Calculations on Ag₂Ga₂TeS₃ in C2, #5 (temperature: 600, bands: hse06, carriers: holes, doping: 19) with strained cells' levels (r²SCAN, without spin-orbit coupling) yield a deformation potential E_def of the valence band of 2.3 eV.
With strained cells' levels (r²SCAN, without spin-orbit coupling), we obtain for Cu₂ZnSiTe₂S₂ in C2, #5 a deformation potential E_def of the valence band of 1.7 eV.
Calculations on TlSe-type thallium indium diselenide with strained cells' levels (r²SCAN, without spin-orbit coupling) yield a deformation potential E_def of the valence band of 4.1 eV.
Calculations on MgCdSe₂ in Pna2₁, #33 (temperature: 300, bands: hse06, carriers: holes, doping: 19) with strained cells' levels (r²SCAN, without spin-orbit coupling) yield a deformation potential E_def of the valence band of 1.6 eV.
Calculations on Mg₄Te₃Se in Pmm2, #25 (temperature: 600, bands: hse06, carriers: holes, doping: 19) with strained cells' levels (r²SCAN, without spin-orbit coupling) yield a deformation potential E_def of the valence band of 3.1 eV.
With strained cells' levels (r²SCAN, without spin-orbit coupling), we obtain for Mg₃TeSe₂ in Cc, #9 a deformation potential E_def of the valence band of 2.2 eV.
With strained cells' levels (r²SCAN, without spin-orbit coupling), we obtain for Ga₄GeAs₂Se in I4̄2m, #121 a deformation potential E_def of the valence band of 1.7 eV.
Calculations on CdGaSbTe in Pca2₁, #29 (temperature: 600, bands: hse06, carriers: holes, doping: 19) with strained cells' levels (r²SCAN, without spin-orbit coupling) yield a deformation potential E_def of the valence band of 2.1 eV.
Calculations on BiSc3S6 in P21/m with strained cells' levels (r²SCAN, without spin-orbit coupling) yield a deformation potential E_def of the valence band of 0.9 eV.
Calculations on galenobismutite (PbBi₂S₄) with strained cells' levels (r²SCAN, without spin-orbit coupling) yield a deformation potential E_def of the valence band of 1.6 eV.
Calculations on ZnInSbTe in R3m, #160 with strained cells' levels (r²SCAN, without spin-orbit coupling) yield a deformation potential E_def of the valence band of 3.2 eV.
With strained cells' levels (r²SCAN, without spin-orbit coupling), we obtain for MgHgSi₂P₄ in I4̄, #82 a deformation potential E_def of the valence band of 1.4 eV.
With strained cells' levels (r²SCAN, without spin-orbit coupling), we obtain for Tl₂Cu₂HfS₄ in C2/m, #12 a deformation potential E_def of the valence band of 1.6 eV.
With strained cells' levels (r²SCAN, without spin-orbit coupling), we obtain for BaSn₂S₃ in P2₁/m, #11 a deformation potential E_def of the valence band of 0.7 eV.
With strained cells' levels (r²SCAN, without spin-orbit coupling), we obtain for zinc-blende beryllium polonide in F4̄3m, #216 a deformation potential E_def of the valence band of 1.7 eV.
With strained cells' levels (r²SCAN, without spin-orbit coupling), we obtain for CaSb₂Te₄ in R3̄m, #166 a deformation potential E_def of the valence band of 4.8 eV.
With strained cells' levels (r²SCAN, without spin-orbit coupling), we obtain for orthorhombic Ca₃AsN a deformation potential E_def of the valence band of 2.1 eV.
Calculations on NaZn₂InTe₄ in I4̄2m, #121 with strained cells' levels (r²SCAN, without spin-orbit coupling) yield a deformation potential E_def of the valence band of 1.2 eV.
Calculations on orthorhombic lanthanum tantalate with strained cells' levels (r²SCAN, without spin-orbit coupling) yield a deformation potential E_def of the valence band of 2.3 eV.
With strained cells' levels (r²SCAN, without spin-orbit coupling), we obtain for CaGeSe2 in R-3m (temperature: 900, bands: hse06, carriers: holes, doping: 19) a deformation potential E_def of the valence band of 2.1 eV.
Calculations on Ge₈Se₇S in P1̄, #2 with strained cells' levels (r²SCAN, without spin-orbit coupling) yield a deformation potential E_def of the valence band of 1.8 eV.
With strained cells' levels (r²SCAN, without spin-orbit coupling), we obtain for aluminum monosulfide (AlS) in P6₃/mmc, #194 a deformation potential E_def of the valence band of 4.4 eV.
Calculations on Cu₂InGaTeS₃ in P1, #1 with strained cells' levels (r²SCAN, without spin-orbit coupling) yield a deformation potential E_def of the valence band of 1.8 eV.
Calculations on Mg₂CdTe₃ in Cc, #9 with strained cells' levels (r²SCAN, without spin-orbit coupling) yield a deformation potential E_def of the valence band of 1.8 eV.